Compound  Symmetry  Case  Method  Remark  Result
amorphous indium gallium zinc oxide (In:Ga:Zn = 5:1:6 in atomic ratio) with interstitial oxygen  -  at a site where it rests at charge 0 as a peroxide ion, with O bonded to In at 2.24 Å, In at 2.31 Å, Zn at 2.42 Å, and O bonded to In at 2.20 Å, In at 2.31 Å, In at 2.35 Å  HSE06 (relaxed in HSE06)  a learned potential made the glass; not checked against measurements, and a related check on crystals missed; the RPA puts such levels lower in energy; one site in one model  (0/2−) CTL below the CBM 0.65 eV
single silicon solute atom on a substitutional site 1.2 Å below the (110) surface of copper  -  -  rev-vdW-DF2  this method missed its lab check on pure metals  Si-for-Cu substitution energy vs. solid silicon and copper -0.34 eV; energy change on moving the impurity to this site from an equivalent site 3.7 Å below the surface -0.13 eV
TiN(100) surface carrying 5.6 adsorbed oxygen atoms per nm², with no adsorbates beforehand  -  reaction H2O(g) → O(surface) + H2(g), 0.71 nm² cell  RPBE//r2SCAN+rVV10  not checked against measurements; a rebuilt layer, which a real surface needn't reach  average ΔE of reaction over the coverage range from zero to the present coverage -0.57 eV
Zn(OH)⁻ formation through loss of neutral OH in DEA to gaseous Zn(OH)2  -  -  CCSD(T)//ωB97X-D3(BJ)  not checked against measurements  thermodynamic threshold energy at 0 K 2.78 eV
reaction Ir(MeCp)(chd)* → Ir(cyclo[C(CH2)CHCHCHCH])(chd)* + H* on Ir(111) precovered with 7.4 O per nm²  -  1.61 nm² cell, chd: 1,3-cyclohexadiene  RPBE//rev-vdW-DF2  an adsorbed state may be short-lived; the barrier may be too high, as the path starts above the reactants' lowest state; the reactant is unbound in this method, so this means little  forward activation barrier from the adsorbed reactant 1.17 eV
polar orthorhombic (Pca21) HfO2 with Sr on 6.25% of the cation sites and compensating vacancies on 3.12% of the O sites  -  stress-free, one quasi-random Hf30Sr2O62 cell  HSE06 on r2SCAN+rVV10 geometries  not checked against measurements  computed band gap (counting any defect levels) 5.20 eV
gas-phase dissociative electron attachment e⁻ + InMe2(OH) → InMe2 + OH⁻  -  -  CCSD(T)//ωB97X-D3(BJ)  not checked against measurements  thermodynamic threshold energy at 0 K 2.27 eV
gas-phase dissociation GeH3(iPr) → GeH3 + iPr  -  -  r2SCAN-D4//ωB97X-D3(BJ)  not checked against measurements  0 K bond dissociation energy 2.72 eV
bare Pt(111)  -  one impact of a neutral 14.3 eV Xe atom, incident at 45° from the normal, on a line that passes 1.40 Å from Pt at the top and 1.12 Å from Pt at the top, slab at 0 K  PBEsol molecular dynamics  not checked against measurements; one trajectory, not a mean  maximum xenon penetration past the outermost surface atom (negative if short of it) -1.49 Å; greatest recoil energy of any of the slab's atoms 3.09 eV
wurtzite Ga0.75Sc0.25N with In on 4.17% of the cation sites  -  stress-free, one quasi-random Ga34Sc12In2N48 cell, uniform polarization reversal through the layered hexagonal structure  DFT-PBEsol  not checked against measurements  energy barrier for polarization reversal 246.9 meV per formula unit; energy of the switched state relative to the initial state, with the dopant sites unchanged 3.2 meV per formula unit; P_s = ΔP/2 along the c axis 120.6 μC/cm2
4H-SiC  -  B-for-Si substitution complexed with a B-for-C substitution (BSi–BC), 4H polytype, charge -1, spin 1/2, on the hexagonal site of Si and the quasi-cubic site of C, about Cs symmetry, nucleus: B with 3 C at 1.69 to 1.70 Å, part of the defect, 2.05 Å from the atom with the most spin  r2SCAN on HSE06 geometries  -  nuclear quadrupole coupling constant of ¹¹B 1.78 MHz; Voronoi spin population of the atom 0.207 electrons
interstitial F in amorphous In-Ga-Zn oxide (In:Ga:Zn = 4:1:1)  -  at a site where it rests at charge -1 as a fluoride ion, with F bonded to In at 2.16 Å, In at 2.27 Å, Zn at 2.41 Å, Fermi level at the conduction band minimum, against ½F2  HISS  a learned potential made the glass; not checked against measurements; one site in one model  E_form, charge state -1 -3.81 eV
amorphous InGaZnO4 of low density (4.75 g/cm³)  -  Zn atom (bonded to 3 O at 1.91 to 1.95 Å), defect-free, quenched sample 8  LAK on r2SCAN geometries  such values missed their lab check; a learned potential made the glass  ⁶⁷Zn quadrupolar coupling constant C_Q 46.3 MHz
an isolated pair of neutral C and As atoms  -  lowest electronic state found, relative to the separate atoms  scalar-relativistic r2SCAN  not checked against measurements  pair interaction energy at an interatomic distance of 0.125 Å 9440.6 eV; pair interaction energy at an interatomic distance of 0.15 Å 6803.4 eV; pair interaction energy at an interatomic distance of 0.2 Å 3869.2 eV; pair interaction energy at an interatomic distance of 0.25 Å 2430.9 eV; pair interaction energy at an interatomic distance of 0.3 Å 1649.6 eV; pair interaction energy at an interatomic distance of 0.35 Å 1160.0 eV
addition reaction WOF4 + H2 → WH(OH)F4 in the gas phase  -  -  ωB97X-D3(BJ)  -  activation entropy ΔS‡ at 298 K and 1 bar for the singlet pathway from isolated reactants -109.5 J/(mol K); zero-point energy correction to the activation enthalpy from separated reactants (singlet pathway) 10.9 kJ/mol
amorphous Si3N4 with 4.3 NH2 and 4.3 NH per nm²  -  reaction [CHO2]* + HfCl4 → Cl* + [CHO2]HfCl3 at a full inhibitor layer of HCOOH (bound by HCOOH + NH2* → CHO2* + NH3; 4.3 per nm²), less one molecule per cell,, 1.16 nm² cell  r2SCAN+rVV10  not checked against measurements; its edge-sharing tetrahedra may be unusually reactive; one patch of a glass that a learned potential made; the slab has a lower form  adsorbed-product state energy with respect to the isolated reactants -0.84 eV; ΔE_r for non-interacting reactants going to non-interacting products 0.28 eV
gas-phase reaction Al(OH) → Al + OH  -  -  a collision-limit estimate on CCSD(T)//PBE0-D3(BJ)  not checked against measurements  log₁₀ of the upper-bound high-pressure-limit rate coefficient in s⁻¹ at 200 °C -43.7; log₁₀ of the upper-bound high-pressure-limit rate coefficient in s⁻¹ at 300 °C -33.3; log₁₀ of the upper-bound high-pressure-limit rate coefficient in s⁻¹ at 400 °C -26.0
non-crystalline SiO2 with 4.1 surface OH per nm²  -  reaction O-H* + O-Si(nPr)(OMe)2* → (O)2Si(nPr)(OMe)* + MeOH (later ligand exchange; following O-H* + Si(nPr)(OMe)3 → O-Si(nPr)(OMe)2* + MeOH; the grafted Si is bonded to one O of the surface), 1.45 nm² cell  r2SCAN+rVV10  one patch of a glass that a learned potential made; the saddle covers only part of the step  lower bound on the TS imaginary frequency 739 cm^-1
gaseous Si(SiH3)F2  -  name: difluoro(silyl)silicon  CCSD(T)//ωB97X-D3(BJ)  not checked against measurements  first vertical ionization energy 8.52 eV; vertical electron affinity EA_v 1.31 eV; electron affinity (adiabatic) 1.96 eV; vertical electron detachment energy of the anion 2.51 eV
Si substituting for Ni at the Σ3 (111)[1-10] symmetric tilt grain boundary in CsCl-type NiAl  -  1.76 solute atoms per nm²  r2SCAN + Landauer transport  this method missed its lab check on pure metals' clean boundaries; may not be converged  increase in resistance-area product over the clean boundary 0.146 fΩ m²; RA 0.846 fΩ m²; electron reflection coefficient R (mean) 47.7 %; specific Landauer conductance (per unit area) 0.5644 ×10¹⁵ S/m²
amorphous Ga-Zn oxide (Ga:Zn = 5:1)  -  Ga atom (bonded to 4 O; to 5 O without the defect; 3.82 Å from the defect) at interstitial H (charge -1; as H on metal; nearest metals Ga at 1.5 Å, Ga at 1.8 Å, Ga at 3.0 Å, Ga at 3.1 Å and Ga at 3.2 Å)  DFT (r2SCAN)  not checked against measurements; a learned potential made the glass; usually not the lowest form at this charge; without the cell's charged background, about 0.2 eV higher per unit of positive charge; with the core hole its sign may differ  Ga 1s binding energy shift in the initial-state approximation, relative to the Ga mean in the pristine film -0.22 eV; change in the atom's initial-state Ga 1s binding energy on introducing the defect -0.31 eV
the reaction Si3H8* → SiH3SiH2SiH2* + H* on Si-terminated C54-TiSi2(111)  -  -  rev-vdW-DF2  it probably has a faster way to split  r(Si···H) of the scissile bond in the transition structure 1.82 Å; magnitude of the TS imaginary frequency with the slab atoms held fixed 486 cm^-1; net atomic Bader charges summed over the adsorbate in the transition state -0.56 e; ZPVE correction to the forward barrier height -0.03 eV
amorphous multicomponent oxide with In, Ga and Zn cations in a mole ratio of 4:2:3  -  In atom (bonded to 6 O; 2.78 Å from the defect) at interstitial H (charge -1; as a hydroxyl; nearest metals In at 2.6 Å, In at 2.8 Å, Zn at 2.8 Å, In at 2.9 Å and Zn at 3.0 Å)  DFT (r2SCAN)  such values missed their lab check, which had only other elements; a learned potential made the glass; it may ionize in a larger cell; metals trap two of the electrons, and in HSE06 such forms are almost never as stable as charge +1  ¹¹⁵In NQCC (C_Q) -179 MHz; EFG asymmetry parameter η 0.04
ordered Hf0.5Zr0.5O2  Pc, No. 7  W-for-Hf substitution (WHf), net spin 3 μB at charge -1 and 2 μB at charge -2  HISS  one charge is never the lowest (negative U); from an extrapolated curve; such values missed their lab check  Franck–Condon relaxation energy in charge state -2 after a vertical transition from charge state -1 1.07 eV; Huang–Rhys factor for lattice relaxation after the charge-state change -1 → -2, evaluated in charge state -2 33